DFT results

Sr2MgPd4Si3 (strontium magnesium palladium silicide) (space group P-4m2), Pb atom occupying a Si lattice site (Pb_{Si}) (4-fold site), 1 in every 12 substituted by HSEsol => density of electronic states g(E) within roughly 0.4 eV on either side of the Fermi level 0.390 states/eV per atom
intermetallic Y2Hf2Ir3 (space group R-3m) by DFT-PBEsol => ΔH_f -0.8 eV per atom
Ca3Mg4Y2, (0001) film, about 10 Å thick (on the ordered crystal's own axes) by DFT-PBEsol => a 5.477 Å, nearest-neighbor distance averaged over all atoms 3.255 Å, vertical distance between the top and bottom atoms 8.787 Å
(101) intermetallic Fe2CoPd3 surface (space group P4/mmm), 10.3 Å thick layer by DFT-r2SCAN => spin polarization around the Fermi energy -65.28 %, maximum local spin moment 3.361 Bohr magnetons
Ti2Bi (space group I4/mmm), (100) surface, 6.1 Å film by PET-MAD-S 1.6 (machine-learned potential) => surface formation energy 1.4 J/m^2
LN-type TiZnO3 by DFT-PBEsol => a 5.071 Å, lattice constant c 13.72 Å [lab value: a = 5.095, c = 13.718 Å (LiNbO3 type)]
Al3BN2P2 (space group P-4m2), neutral N vacancy (V_{N}), 64-site supercell by DFT-HSE06 => computed widest DOS gap near the Fermi level E_F 0.601 eV, computed energy gap between occupied and unoccupied states 0.601 eV, total spin moment per cell 1 Bohr magnetons
CdTlSbBr6 (space group P312) by DFT-HSE06 => computed widest DOS gap near the Fermi level E_F 3.224 eV, computed energy gap between occupied and unoccupied states 3.224 eV
intermetallic LaPd2Ga (space group R-3m) by r²SCAN+SOC (remark: doubtful: it includes the strain energy of another functional's geometry) => ΔH_f -0.9 eV per atom
LiSc2NbN4 (lithium scandium niobium nitride) (space group Fmm2), Y atom occupying a Sc lattice site (Y_{Sc}), 1 in every 8 substituted by DFT-HSE06 => computed widest DOS gap near the Fermi level E_F 1.743 eV, computed energy gap between occupied and unoccupied states 1.743 eV
SrMgLaIn (space group P4mm), (110) surface, 11.1 Å film by DFT-r2SCAN => work function 3.1 eV
(001) KAsF6 surface (space group C2/m), 4.2 Å thick layer by HSE12 => valence band maximum below the vacuum level 11.6 eV
CaZrP (calcium zirconium phosphide) (space group P4/nmm), (001) surface plane, 7.7 Å thick layer by mBEEF (remark: doubtful) => work function 2.0 eV
KGa3 (space group F222), neutral Ga vacancy (4-fold site), 24-atom cell, K-rich by TPSS (remark: doubtful: it includes the strain energy of another functional's geometry) => formation enthalpy 0.9 eV
intermetallic Sr6PtBi2 (space group P-62m), K atom occupying a Sr lattice site (K_{Sr}) (11-fold site), 1 in every 18 substituted by rMS-RPBEl (remark: doubtful: it includes the strain energy of another functional's geometry) => energy of substitution 0.6 eV
Hf2Si (space group I4/mcm), Sn substituting for Si, 1 in 8 by MS1 (remark: doubtful: it includes the strain energy of another functional's geometry) => energy of substitution 1.2 eV
intermetallic V3W5 (space group P4/mmm) by DFT-r2SCAN => density of electronic states g(E) within roughly 0.4 eV on either side of the Fermi level 0.592 states/eV per atom
(100) AlB2N2P surface (space group I-4m2), 8.9 Å thick layer by HISS => computed direct band gap 2.259 eV
intermetallic Ti5NiGa4 (space group P4/mmm) by DFT-r2SCAN => a 2.789 Å, lattice constant c 19.24 Å, mass per unit volume 6.403 g/cc, nearest-neighbor distance averaged over all atoms 2.733 Å, minimum interatomic distance 2.604 Å
HfTi3Pt18In2 (space group I4mm) by DFT-PBEsol => density of electronic states g(E) within roughly 0.4 eV on either side of the Fermi level 0.403 states/eV per atom, mixing enthalpy with respect to P4/mmm Ti2Pt9In and P4/mmm Hf2Pt9In 2.910 meV/atom
ScIr2In (space group P4/mmm), neutral Sc vacancy, 32-atom cell, from the pure elements by DFT-r2SCAN => formation enthalpy 5.0 eV
ZrInSb2 (zirconium indium antimonide) (space group Amm2), (010) surface plane, 4.0 Å thick layer by DFT-r2SCAN => work function 4.8 eV
GaIn4As3N2 (space group C2/m) by DFT-r2SCAN => atomic volume 19 Å3/atom
FrCrSe2 (space group R-3m) by LAK => harmonic average of the effective mass of holes over crystal directions 0.561 m₀, maximum local spin moment 3.228 Bohr magnetons
intermetallic VCoPt14 (space group P4/mmm), neutral B at an interstitial site (B_{i}), 32-site supercell by DFT-r2SCAN => maximum host-atom displacement 0.107 Å
MgHg2Zn2Se5 (space group I-4m2) by DFT-r2SCAN => ΔH_f -0.7 eV per atom
MgRh4ZnGa2 (space group P4/mmm) by PBEsol+DMFT => largest screened d-shell local moment in the paramagnetic phase 0.042 Bohr magnetons, maximum instantaneous local moment of a d shell 1.107 Bohr magnetons, quasi-particle mass in units of the bare band mass 1.112
Ge3Sn3Si2 (space group Cm) by rSCAN => harmonic average of the effective mass of holes over crystal directions 0.066 m₀
BaMg2Sb2 (barium magnesium antimonide) (space group C2/c) by HSEsol => computed widest DOS gap near the Fermi level E_F 1.608 eV, computed energy gap between occupied and unoccupied states 1.608 eV
V5Ru6Zn (space group Cmmm) by DFT-PBEsol => lowest zone-centre optic mode frequency (negative when imaginary) 104.2 1/cm
MoCr2 (space group Fd-3m), neutral Mo-on-Cr antisite, 24-atom cell, Mo-rich by DFT-PBEsol => formation enthalpy 0.8 eV
Ru4GeSi3 (space group P4/mmm), In atom occupying a Ge lattice site (In_{Ge}), 1 in every 4 substituted by DFT-r2SCAN (remark: doubtful) => energy of substitution 0.8 eV